First-principles data

compound; symmetry; system; theory; remark; result
bare rutile SnO2(110); -; ordered monolayer of the thiol C11H22S (R-SH → RS* + H*, R = undec-10-enyl, H* on a surface anion), 4.66 molecules per nm², 2 per cell; r2SCAN+rVV10 on rev-vdW-DF2 geometries; "not checked against measurements; sensitive to the slab's thickness"; SAM formation energy per molecule vs the unfunctionalized surface and gas-phase precursor (negative if exothermic) -2.20 eV
aqueous oxidation of the Si-Ge bond of Si(OH)2-Ge on an edge of a ten-atom cage cut from silicon and capped with H, as on a (100) face, with Si elsewhere (a cluster model of SiGe) by peracetic acid; -; explicit solvation by 3 extra waters, 1 molar etchant, oxidation in more than one elementary step; r2SCAN-D4/SMD//B3LYP-D4; "this method missed its lab check; the change with temperature is unreliable; ωB97M-V's barriers for Ge and SiGe are far above those from measured etch rates"; decadic logarithm of the Eyring–Polanyi rate per bond in s⁻¹ at 80 °C with etchant at 1 mol dm⁻³ 3.1
hexagonal La2O3; -; complex of a vacancy on the O sublattice and Al at the La position, charge +1, at a 6-fold site of O, C1 but nearly Cs symmetry, local vibrational mode: the highest of 4; r2SCAN; its lab check passed, but had no case like this; harmonic frequency 668 cm-1
polar orthorhombic (Pca21) HfO2 with Al on 12.5% of the cation sites and Mo on 6.25% of the cation sites; -; stress-free, one quasi-random Hf26Al4Mo2O64 cell, single domain, axis 1 the long one and 3 along the polarization as counted from fluorite; r2SCAN; not checked against measurements; "piezoelectric tensor element e33 -2.15 C/m²; piezoelectric tensor element e31 -4.02 C/m²; piezoelectric tensor element e32 -1.89 C/m²; piezoelectric tensor element e15 -0.80 C/m²; piezoelectric tensor element e24 0.36 C/m²"
product complex of the gas-phase silylation Ni(CH2CHCH2)Cp + Si2Cl6 → Ni(SiCl3)Cp + SiCl3CH2CHCH2; -; 2S+1 = 1; ωB97X-D3(BJ); -; "Si-C bond distance (bond that forms during the reaction) 1.85 Å; Mayer bond order of the Si–C bond formed in the reaction 1.11"
gas-phase dissociative electron attachment e⁻ + Cu(Me-amd)2 → Cu(Me-amd) + Me-amd⁻; -; Me-amd: N,N'-dimethylacetamidinato; r2SCAN-D4//ωB97X-D3(BJ); not checked against measurements; thermochemical onset at 0 K 1.50 eV
the aqueous conversion of [NiCl4(H2O)2]⁻ (octahedral, doublet) to [NiCl4(H2O)]⁻ (square pyramidal, doublet); -; balanced by liquid water; PBE0-D3(BJ)/SMD//B3LYP-D4 with no outer waters; not checked against measurements; standard Gibbs energy difference (products − reactants) at 25 °C -5.3 kJ/mol
amorphous In-Ga oxide (In:Ga = 1:1); -; "In atom (with a share of the trapped electrons; neighbours O at 2.20, 2.27, 2.37 and 2.40 Å; nearest metal Ga at 3.19 Å; 1.95 Å from the defect) at an O vacancy (charge 0; the missing O was bonded to 2 In and 2 Ga; nearest metals In at 2.0 Å, Ga at 2.0 Å, Ga at 2.4 Å, In at 2.9 Å and In at 3.4 Å)"; r2SCAN; "such values missed their lab check, which had only other elements; a learned potential made the glass"; "quadrupole coupling constant C_Q of ¹¹⁵In 160 MHz; EFG asymmetry parameter η 0.51"
wurtzite GaN; P63mc; Ca on Ga's site next to interstitial Be, charge +1, atom: Be with 3 N at 1.59 to 1.67 Å and 5 Ga at 2.21 to 2.53 Å, part of the defect; HSE06 ΔSCF on r2SCAN geometries; such values missed their lab check, which had only other elements; Be 1s core-level shift with respect to Be_Ga in the -1 charge state 1.95 eV
Rh; Fm-3m; (111) cleavage through a layer of interstitial He, He areal density 4.0 nm⁻², i.e. 1 per 4 in-plane primitive cells, uncharged cell, interlayer spacing 2.19 Å at the cut; r2SCAN+rVV10 on r2SCAN geometries; "not checked against measurements; r2SCAN probably overstates the clean faces' magnetism"; "change in unrelaxed cleavage energy per He atom with respect to the pristine crystal -3.43 eV; σ_max of the rigid traction–separation curve (estimated at the r²SCAN peak position) 19.4 GPa; relative change in peak traction compared with the pure crystal, estimated at the r2SCAN peak opening -47.7 %"
(111) surface of copper, initially bare, with 27.3 hydrogen atoms added per square nanometer; -; recoil ejection of Cu from the surface, kick along the outward normal to Cu, 9 Cu-Cu and 4 Cu-H bonds to the surface, 0.98 Å below the highest atom, 0.66 nm² cell at 0 K; RPBE on r2SCAN geometries; the same calculation in r2SCAN missed its lab check on differences between elements' cohesive energies; energy to remove a neutral Cu atom to infinity without relaxation 3.60 eV
HBr on the P-dimer-terminated InP(100)-(2×2) surface with one H on each dimer; -; coverage 0.72 per nm², reacted: split into Br (on In) and H (on P), 1 Br-H bond opened; rev-vdW-DF2//r2SCAN+rVV10; "not checked against measurements; other products may be lower"; reactive adsorption energy relative to the gas-phase molecule (negative = exothermic) -1.13 eV
clean wurtzite ZnO(10-10); -; ordered monolayer of the sulfonic acid C8H18O3S (R-SO3H → RSO3* + H*, R = octyl, H* on a surface anion), 2.98 × 10¹⁴ molecules/cm², 1 per cell; rev-vdW-DF2; -; "number of gauche defects in the tails 0 per cell; mean molecule–substrate bond count 2 per molecule; average O–Zn bond length (molecule–surface) 2.01 Å"
Ti substituting for W at the coincidence interface of tetragonal WSi2(110) with N-terminated TiN(111); -; one solute atom per 0.71 nm², with TiN strained 1.2% and 0.4% to fit a 4:9 surface-cell match at 0.2° rotation; r2SCAN; "not checked against measurements; an idealized interface, with no sites tried inside the TiN; the fracture surfaces are metastable"; free-surface segregation energy from a substitutional site in bulk WSi2 (negative if bound), solute on the WSi2 fracture surface -1.31 eV
Ni(tmeda)Cl2 + F → Ni(CH3N(CH2)CH2CH2N(CH3)CH3)Cl2 + HF (gas-phase abstraction); -; tmeda: tetramethylethylenediamine; ωB97M-V//ωB97X-D3(BJ); "this method missed its lab check on activation energies; spin-contaminated; part of the path wasn't followed, so the barrier may be higher"; ΔH‡ (298 K, doublet path, vs. separated reactants) -53.1 kJ/mol
Pd2Al3; P-3m1; free-standing 0.82 nm diameter [0001] nanowire, 17 atoms per repeat, as Al10Pd7, 300 K, current along the wire; RPBE on rescaled r2SCAN geometries; not checked against measurements; "ballistic electrical conductance for a chemical potential shift of -0.2 eV 4.67 G₀; ballistic electrical conductance for a chemical potential shift of -0.1 eV 2.80 G₀; ballistic electrical conductance for a chemical potential shift of +0.1 eV 6.22 G₀; ballistic electrical conductance for a chemical potential shift of +0.2 eV 5.45 G₀"
the reaction Mo(N(CH3)2)4* → Mo(CH3NCH2)(N(CH3)2)3* + H* on Mo(321) precovered with 3.0 N(CH3)2 per nm²; -; 1.67 nm² cell; rev-vdW-DF2; -; "length of the breaking C-H bond in the transition state 1.48 Å; imaginary frequency of the transition state (magnitude, rigid slab) 951 cm-1; Bader charge on the adsorbate in the transition state (net) -1.20 e; zero-point energy contribution to the forward activation barrier -0.16 eV"
gas-phase protolysis Pt(CH3)Cp(OH)2 + H2O → PtCp(OH)3 + CH4; -; -; transition-state theory with Eckart tunneling on ωB97M-V//ωB97X-D3(BJ); this method missed its lab check on rates; "log10 of the high-pressure-limit rate constant (cm³ molecule⁻¹ s⁻¹) at 100 °C -41.9; log10 of the high-pressure-limit rate constant (cm³ molecule⁻¹ s⁻¹) at 200 °C -36.1; log10 of the high-pressure-limit rate constant (cm³ molecule⁻¹ s⁻¹) at 300 °C -32.3; log10 of the high-pressure-limit rate constant (cm³ molecule⁻¹ s⁻¹) at 400 °C -29.5"
a single Sn adatom on Os(0001); -; -; r2SCAN+rVV10; this method missed its lab check on barriers; hopping diffusion barrier E_hop along the lowest-barrier direction 0.141 eV
In-Ga-Zn oxide (amorphous, 2:1:2 metal atomic ratio); -; "Ga atom (bonded to 4 O; 3.42 Å from the defect) at an O vacancy holding one H (charge +1; as H on metal; the missing O was bonded to 3 In and 1 Zn; nearest metals In at 1.8 Å, Zn at 2.0 Å, In at 2.2 Å, Ga at 3.5 Å and Zn at 3.7 Å)"; r2SCAN; "not checked against measurements; a learned potential made the glass; includes a lasting rearrangement of the glass; without the cell's charged background, about 0.2 eV higher per unit of positive charge; with the core hole its sign may differ"; "initial-state Ga 1s binding energy relative to the average for gallium in the defect-free film 0.07 eV; initial-state contribution to the Ga 1s binding energy shift, referenced to the same atom with no defect present -0.01 eV"
non-crystalline Ga-Zn oxide of metal composition Ga:Zn = 2:1; -; "Zn atom (bonded to 4 O; 3.71 Å from the defect) at an O vacancy holding one H (charge -1; as H on metal; the missing O was bonded to 3 Ga; nearest metals Ga at 1.2 Å, Ga at 1.8 Å, Ga at 2.8 Å, Ga at 2.9 Å and Zn at 3.5 Å)"; LAK on r2SCAN geometries; "such values missed their lab check; a learned potential made the glass; metals trap two of the electrons; the sign means little, as η is near 1"; C_Q(⁶⁷Zn) 27.6 MHz
amorphous In-Zn oxide (In:Zn = 2:1); -; "In atom (bonded to 5 O; 2.98 Å from the defect) at interstitial H (charge -1; as H on metal; nearest metals In at 1.9 Å, In at 2.0 Å, In at 2.2 Å, In at 3.0 Å and Zn at 3.3 Å)"; r2SCAN; "such values missed their lab check, which had only other elements; a learned potential made the glass; usually not the lowest form at this charge; includes a lasting rearrangement of the glass"; "quadrupole coupling constant C_Q of ¹¹⁵In 323 MHz; EFG asymmetry parameter η 0.46"
a bilayer of GaSe-type Ga2SeTe (Se-Ga-Ga-Te from the bottom) on ZrSe2 sliding from AbC AbbA to AbC BccB stacking; -; sites lettered from the bottom, anions in capitals, strained to a common lattice; r2SCAN+rVV10; not checked against measurements; "in-plane lattice constant 3.854 Å; in-plane strain ε_xx = ε_yy of the ZrSe2 layer 1.65 %; biaxial strain of the GaSe-type Ga2SeTe (Se-Ga-Ga-Te from the bottom) layer -1.54 %; magnitude of the electrostatic potential step across a lone GaSe-type Ga2SeTe layer on this lattice 0.336 V; change in the electrostatic potential step (top vacuum minus bottom vacuum) -21.2 mV; 2D ferroelectric polarization (half the magnitude of the out-of-plane dipole change per area on switching) 0.094 pC/m"
(101) face of alpha-cristobalite SiO2 with 2.4 O-bound trimethylsilyl groups and 2.4 OH groups per square nanometre; -; "C atom (in a molecule with no bond to the surface; bonded to 2 H and 2 C; one of 2 alike) of intact adsorbed BuNH2, θ = 0.61 nm⁻²"; r2SCAN ΔSCF on r2SCAN+rVV10 geometries; "its lab check passed, but had no case like this; one of several forms of this termination"; C 1s core ionization energy (relative to the vacuum level of the surface with no adsorbate, calibrated using one experimental peak) 289.66 eV